Calculated properties

ScInGaN3 in C2, neutral In vacancy (site 1 of 2), 36-atom cell by OFR2 (remark: doubtful: the moment doesn't fit the electron count, so bands are partly filled on this k-mesh) -> net spin magnetisation per cell 1.77 Bohr magnetons, highest spin magnetic moment among all atomic sites 0.251 Bohr magnetons
Sr3V2O8 in R-3m, Al_V defect, Al doping level: 12.5% by TASK -> net spin magnetisation per cell 2 Bohr magnetons
α-quartz GeO2 in P3121, Rh substituting for Ge, 16.7% Rh by PBEsol -> net spin magnetisation per cell 1 Bohr magnetons, highest spin magnetic moment among all atomic sites 0.501 Bohr magnetons
cubic quadruple perovskite CaMn7O12, neutral V_O defect, 40 atoms per supercell by HSE12 (remark: not the ground state) -> net spin magnetisation per cell 56 Bohr magnetons, highest spin magnetic moment among all atomic sites 4.103 Bohr magnetons
ordered Mg0.75Zn0.25O in C2/m, Li_Mg defect (site 3 of 3), 1 of 12 replaced by PBEsol -> net spin magnetisation per cell 0.904 Bohr magnetons, highest spin magnetic moment among all atomic sites 0.150 Bohr magnetons
KCuH2 in I-42d, neutral V_H defect, 32 atoms per supercell by PBEsol -> net spin magnetisation per cell 0.926 Bohr magnetons, highest spin magnetic moment among all atomic sites 0.062 Bohr magnetons
delafossite LaCuO2 in R-3m, Mo_La defect, 1 of 13 replaced by PBEsol -> net spin magnetisation per cell 3 Bohr magnetons
Rb2MnCl5Br in I4mm, neutral Cl-on-Br antisite, 36-atom cell by SCAN+rVV10 -> net spin magnetisation per cell 12 Bohr magnetons, highest spin magnetic moment among all atomic sites 3.000 Bohr magnetons
Ga6P4AsSb in P3m1, Ge_P defect (site 4 of 4), 1 of 16 replaced by r2SCAN+D3(BJ) (remark: doubtful) -> net spin magnetisation per cell 0.001 Bohr magnetons, highest spin magnetic moment among all atomic sites 0.000 Bohr magnetons
NaTl2MnCl6 in I4/m, neutral V_Cl defect (next to 1 Mn), 30 atoms per supercell by LDA -> net spin magnetisation per cell 13 Bohr magnetons, highest spin magnetic moment among all atomic sites 4.415 Bohr magnetons
chalcopyrite CuBS2, Re_Cu defect, Re doping level: 10% by r2SCAN -> net spin magnetisation per cell 2 Bohr magnetons
InGaZnO4 in R3m, Mg_In defect, 1 of 4 replaced by AK13 -> net spin magnetisation per cell 0.999 Bohr magnetons, highest spin magnetic moment among all atomic sites 0.095 Bohr magnetons